Formula; Symmetry; Case; Theory; Result
Hf2ZrN; Cmmm; +2.4% strain applied along the [010] axis; vdW-DF; "density of states within about 0.2 eV of the Fermi level 0.511 states/eV per atom; mean Fermi velocity 3.558 10⁵ m/s; energy relative to the unstrained cell 6.355 meV/atom; uniaxial stress, positive in tension 4.454 GPa"
ordered Sn0.125Si0.375Ge0.5; P3m1; -; r2SCAN+rVV10; density of states within about 0.2 eV of the Fermi level 0.080 states/eV per atom
Ge2Sn4SiC; Amm2; +0.8% uniaxial strain along [100]; LDA; "density of states within about 0.2 eV of the Fermi level 0.160 states/eV per atom; energy relative to the unstrained cell 0.431 meV/atom; uniaxial stress, positive in tension 0.731 GPa"
Nb2PtNi; I4/mmm; -; r2SCAN; "density of states within about 0.2 eV of the Fermi level 0.711 states/eV per atom; mean Fermi velocity 5.124 10⁵ m/s; Drude plasma energy (mean over directions) 6.395 eV; Drude plasma energy (in the basal plane) 6.512 eV; Drude plasma energy (along c) 6.155 eV; resistivity times mean free path, ρλ (mean over directions) 7.661 10⁻¹⁶ Ω m²"